Computed values

1. Ge(100)-p(2×2) (clean, buckled dimers), Cl atom (in Cl3Si; bonded to Si; one of 3 alike) of reacted SiCl4 (split into Cl3Si (on Ge) and Cl (on Ge)), coverage 0.78 per nm²: PBEsol ΔSCF on r2SCAN+rVV10 geometries (remark: its lab check passed, but had no case like this; other products may be lower) Cl 2p3/2 BE (vs. E_vac of the adsorbate-free surface, one-point calibration to experiment) 204.46 eV
2. wurtzite Al₀.₈₆Sc₀.₁₄N(0001) capacitor with Ru(0001) electrodes under short-circuit boundary conditions, 8 cation planes thick, ordered alloy with zigzag chains of the rarer cation, hcp Ru strained to fit the film, abrupt single-domain model, planes counted from the interface that the polarization points away from: r2SCAN+rVV10 (remark: not checked against measurements) Fermi-level density of states of cation layer 1 0.015 per eV per cation, Fermi-level density of states of cation layer 2 0.0012 per eV per cation, Fermi-level density of states of cation layer 3 0.00013 per eV per cation, Fermi-level density of states of cation layer 4 2.9e-05 per eV per cation, Fermi-level density of states of cation layer 5 0.00012 per eV per cation, Fermi-level density of states of cation layer 6 0.00076 per eV per cation
3. t-phase ZrO₂ (space group P42/nmc) with 12.5 cation% Y and 12.5 cation% Ta, stress-free, one quasi-random Zr24Y4Ta4O64 cell: r2SCAN+rVV10 effective coordination number of O 3.2, mean bond length around O 2.138 Å
4. B-doped α-PbO₂-type TiO₂ (2 B_Ti + 1 V_O per 12 f.u.), lowest arrangement found, stress-free: r2SCAN+rVV10 (remark: this method missed its lab check; the rutile cell is partly reconstructed; the rutile cell can't hold a distortion that may lower it; these methods wrongly put other TiO2 phases below rutile; the α-PbO2-type cell's phonons weren't tested) E − E_rutile -3.4 meV per formula unit
5. vitreous Ta₂O₅, one H2O molecule, at one cell's lowest site, centred 2.08 Å from the nearest atom of the undisturbed glass, closest contact H to O 1.52 Å: r2SCAN on r2SCAN+rVV10 geometries (remark: not checked against measurements; a learned potential made the glass; for the intact gas, which may also react with the glass) energy of solution from the gas phase (negative if energetically favourable) -1.09 eV
6. dissociation of gaseous GeH₂(OH)₂⁺ into GeH(OH)₂ and H⁺: ωB97M-V//ωB97X-D3(BJ) (remark: not checked against measurements) E_diss at 0 K 6.34 eV
7. fcc Cu(111) with 5.6 nm⁻² of N, randomly deposited and then annealed, mean of 2 samples, 89 Å² surface cell: r2SCAN (remark: not checked against measurements; some of the deposited atoms didn't stay) k∥-conserving fraction of electron reflection 0.26, electron interband reflection coefficient 0.00
8. monoclinic gallium(III) oxide, interstitial Au atom: DD-RSH-CAM (remark: a lower state may be missing; spin-orbit coupling matters here, and is left out; less sure for a partly filled d or f shell; the host's gap may be too wide; this method missed its lab check) (+3/+1) CTL above the VBM 2.21 eV, (+3/+1) CTL below the CBM 3.53 eV
9. ruthenium (Fm3̄m, no. 225), 1/2[11̄0](111) slip: RPBE on r2SCAN geometries (remark: not checked against measurements; the true top may lie between two points) unstable SFE with both in-plane and out-of-plane relaxation 499 mJ/m²
10. amorphous InGaZnO4 of low density (5.53 g/cm³), Ga atom (bonded to 4 O; 3.89 Å from the defect) at an O vacancy holding one H (charge -1; as H on metal; the missing O was bonded to 1 In, 1 Ga and 1 Zn; nearest metals Zn at 1.8 Å, In at 2.4 Å, Ga at 2.8 Å, In at 2.9 Å and Zn at 3.0 Å): r2SCAN (remark: not checked against measurements; a learned potential made the glass; metals trap two of the electrons, and in HSE06 such forms are almost never as stable as charge +1; includes a lasting rearrangement of the glass; without the cell's charged background, about 0.2 eV higher per unit of positive charge; with the core hole its sign may differ) Ga 1s XPS binding energy shift (initial-state approximation) referenced to the mean of all Ga sites in the defect-free film -0.18 eV, initial-state contribution to the Ga 1s binding energy shift, referenced to the same atom with no defect present -0.09 eV
11. Si-terminated (112) slab of tetragonal MoSi₂ with P substituted at one Si site 0.5 Å below the surface: BEEF-vdW on rescaled rev-vdW-DF2 geometries (remark: the same calculation in rev-vdW-DF2 missed its lab check on pure metals) E_subst for P replacing Si, with μ(P) = E(PH₃, gas) − (3/2)E(H₂, gas) and μ(Si) = E(solid Si) per atom -0.60 eV, E_seg (vs. equivalent site 4.4 Å deep, negative when this site is preferred) -0.50 eV
12. α-cristobalite SiO2(101) with 4.9 F per nm², recoil ejection of SiF from the surface, kick along the outward normal to the group SiF as a whole, which has 3 Si-O bonds to the surface and whose Si lies 1.45 Å below the highest atom, 1.63 nm² cell at 0 K: r2SCAN (remark: not checked against measurements) rigid separation energy of neutral SiF from the surface (no atoms relaxed) 16.16 eV